compound; space group; system; theory; remark; defect formation energy [eV]
CrCo₃Si₄; R3, #146; neutral vacancy on the Co sublattice (V(Co)), 32-atom cell, μ_i = μ_i(pure element); GGA-PBEsol; -; 1.54
GaAlO3; P1; neutral Ga vacancy (4-fold site), 30-atom cell, from the pure elements; GGA-PBEsol; -; 9.40
LaIrSi₃; I4mm, #107; neutral vacancy on the Si sublattice (V(Si)) (5-fold site), 45-atom cell, μ_i = μ_i(pure element); optB88-vdW; doubtful: it includes the strain energy of another functional's geometry; 1.93
SiGe; P1, #1; neutral vacancy on the Si sublattice (V(Si)) (site 3 of 4), Ge-rich limit, 32-atom supercell; r²SCAN; doubtful: it includes the strain energy of another functional's geometry; 2.81
ScInGa₂Se₆; P3̄m1, #164; neutral native In interstitial (Inᵢ), 40-atom cell, μ_i = μ_i(pure element); r²SCAN; doubtful: it includes the strain energy of another functional's geometry; -1.87
Zn₂SSe; P4̄m2, #115; neutral Se-on-S antisite (Se(S)), (001) biaxial strain ε = -0.8%, 32-atom cell, relative to the pure elements; LDA; doubtful: it includes the strain energy of another functional's geometry; 0.69
WMoTe₄; P6̄m2, #187; neutral vacancy on the W sublattice (V(W)), 24-atom cell, μ_i = μ_i(pure element); r²SCAN; doubtful: it includes the strain energy of another functional's geometry; 2.56
Ga₃AlO₆; Cm, #8; neutral vacancy on the O sublattice (V(O)) (site 6 of 6), 30-atom cell, μ_i = μ_i(pure element); r²SCAN; doubtful: it includes the strain energy of another functional's geometry; 6.03
Bi₂Sb₂Se₃Te₃; Cm, #8; neutral native Te interstitial (Teᵢ), 30-atom cell, μ_i = μ_i(pure element); PBEsol+D3(BJ); doubtful: it includes the strain energy of another functional's geometry; 2.05
Si₃GeSn₂; P3m1, #156; neutral Sn-on-Ge antisite (Sn(Ge)), 24-atom cell, μ_i = μ_i(pure element); PET-OMat-S (machine-learned potential); -; 0.08
La2CuO4; Cmce; neutral La vacancy, 28-atom cell, from the pure elements; SevenNet-l3i5 (machine-learned potential); -; 8.38
HfTiNbN₃; I4mm, #107; neutral Nb-on-Ti antisite (Nb(Ti)), 30-atom cell, μ_i = μ_i(pure element); GGA-PBE; doubtful: it includes the strain energy of another functional's geometry; 1.36
CdHg₂Zn₂Te₅; Cm, #8; neutral vacancy on the Te sublattice (V(Te)) (next to 2 Hg and 2 Zn), 30-atom cell, μ_i = μ_i(pure element); LDA; -; 2.01
SnGeO₄; P2/c, #13; neutral vacancy on the O sublattice (V(O)) (next to 1 Ge and 2 Sn), 24-atom cell, μ_i = μ_i(pure element); r²SCAN; -; 4.52
In₂Ga₂SSe₃; P3m1, #156; neutral vacancy on the Se sublattice (V(Se)) (site 2 of 3), 32-atom cell, μ_i = μ_i(pure element); PBE+D3(BJ); doubtful; 2.99
InGaNAs; P3m1, #156; neutral interstitial Cu (Cuᵢ), 36-atom cell, μ_i = μ_i(pure element); LDA; doubtful: it includes the strain energy of another functional's geometry; 1.76
Mo₂Se₃Te; P3m1, #156; neutral Se-on-Te antisite (Se(Te)), (0001) biaxial strain ε = -1.5%, 24-atom cell, relative to the pure elements; PBE+D2; doubtful: it includes the strain energy of another functional's geometry; -0.99
Mg₃CdZn₂Se₆; P3m1, #156; neutral vacancy on the Mg sublattice (V(Mg)) (site 2 of 3), 36-atom cell, μ_i = μ_i(pure element); r²SCAN; -; 5.42
GaSb; P3m1, #156; neutral native Sb interstitial (Sbᵢ), Ga-rich limit, 36-atom supercell; GGA-PBE; doubtful; 2.62
WSSe; P6̄m2, #187; neutral native S interstitial (Sᵢ), 24-atom cell, μ_i = μ_i(pure element); MACE-MPA-0+D3(BJ) (machine-learned potential); -; 1.23
In₄GaAlP₆; P1, #1; neutral Ga-on-In antisite (Ga(In)) (site 2 of 4), 36-atom cell, μ_i = μ_i(pure element); r²SCAN; doubtful: it includes the strain energy of another functional's geometry; -0.29
TaNb₂C₃; I4/mmm, #139; neutral C-on-Nb antisite (C(Nb)), 30-atom cell, μ_i = μ_i(pure element); GGA-PBEsol; doubtful: it includes the strain energy of another functional's geometry; 8.04
Ag₅Pb₂O₆; P3̄1m, #162; neutral vacancy on the O sublattice (V(O)), 26-atom cell, μ_i = μ_i(pure element); GGA-PBE; -; 1.80
InGa₃Te₂Se₂; P3m1, #156; neutral In-on-Ga antisite (In(Ga)) (next to 1 Ga and 3 Te), 32-atom cell, μ_i = μ_i(pure element); r2SCAN+D3(BJ); -; 0.23